Simulation summary

HSE gives Ba2SrI6 (#189) (under uniaxial strain of +1.6% in the [11-20] direction) a theoretical VBM–CBM gap of 3.78 eV.
MVS gives LuOBiS2 (#129) (cell parameters taken from CeOBiS2) a theoretical smallest direct gap of 1.097 eV.
rev-vdW-DF2 predicts that HfPd (P4/nmm) has a density of states within about 0.2 eV of the Fermi energy of 0.820 states/eV per atom and a Fermi-surface average of vF of 2.698 10⁵ m/s.
GGA-PBEsol gives Sc5Al3 (#140) an atomic volume of 20.7 Å3/atom.
HSE12s gives AgCu3Sn3 (I4mm) a density of states within about 0.2 eV of the Fermi energy of 0.331 states/eV per atom.
LDA predicts that FeCoPt (P63/mmc) (at 1.5 GPa) has an atomic volume of 12.0 Å3/atom.
GGA-PBEsol gives Nb4Mo8IrRh3 (#8) ((001)-plane biaxial strain: +3%, cell clamped out of plane) a density of states within about 0.4 eV of the Fermi energy of 1.143 states/eV per atom, an energy relative to the unstrained structure of 50.82 meV/atom and a mean biaxial stress (tension positive) of 16.13 GPa.
MACE-MPA-0 (machine-learned potential) predicts that Sc4AsTe2Se (#139) has an atomic volume of 23.3 Å3/atom.
MS1 gives ordered Ba0.5Sr0.5Al2Ge2 (#65) a density of states within about 0.2 eV of the Fermi energy of 0.193 states/eV per atom.
GFN1-xTB (tight binding) predicts that rhombohedral BN has a conduction-band effective mass of 1.10 m_e.
r²SCAN predicts that SrAu3Al2 (P6/mmm) has a formation energy of -0.61 eV/atom.
r²SCAN gives ordered Mg0.25Cd0.75Se0.25Te0.75 (#8) an atomic volume of 33.1 Å3/atom.